DFT results

DFT-r2SCAN run on TiUCdO₆ [P3̄1c, trigonal] finished: conduction-band density-of-states effective mass = 18 m0, CB effective density of states at 300 K = 1.9e+21 cm⁻³, ΔE to next CB = 0.00 eV, hole effective mass m_h* = 1.7 m0, effective hole mass for density of states calculations = 5.2 m0, N_v at 300 K = 3e+20 cm⁻³